First-principles data

We ran DFT-PBEsol on LiNaNb2Se6 (Pmm2) and found that its formation energy is -0.62 eV/atom.